Calculated properties

At the SevenNet-l3i5+D3(BJ) (machine-learned potential) level, In2PbZrO6 (space group R3) shows a G_H of 43.26 GPa, a Young's modulus E in the Hill approximation of 116.5 GPa, an elastic constant C11 of 219.8 GPa, an elastic constant C12 of 127.2 GPa, an elastic constant C13 of 85.81 GPa and an elastic constant C33 of 147.6 GPa. At the MACE-MPA-0 (machine-learned potential) level, ordered BeHg0.5Zn0.5S2 (space group #8) shows a G_H of 32.25 GPa, a Young's modulus E in the Hill approximation of 84.05 GPa, a VRH Poisson's ratio of 0.303, a longitudinal wave velocity of the polycrystalline aggregate of 4.997 km s⁻¹, a polycrystalline transverse sound velocity of 2.655 km s⁻¹ and a Debye temperature from elastic wave velocities of 332.8 K. At the DFT-HSE06 level, ordered HfGa0.5Al1.5 (space group #166) shows a G_H of 99.35 GPa, a Young's modulus E in the Hill approximation of 235.4 GPa, an elastic constant C11 of 255.2 GPa, an elastic constant C12 of 57.45 GPa, an elastic constant C13 of 61.09 GPa and an elastic constant C33 of 250.3 GPa. According to SevenNet-l3i5 (machine-learned potential), Tl2MnSiTe4 (space group #121) has a G_H of 8.13 GPa, a Young's modulus E in the Hill approximation of 21.56 GPa, a frequency of the highest optical mode at Γ in the computed cell of 336.6 cm⁻¹, a VRH Poisson's ratio of 0.326, a longitudinal wave velocity of the polycrystalline aggregate of 2.217 km s⁻¹ and a polycrystalline transverse sound velocity of 1.127 km s⁻¹.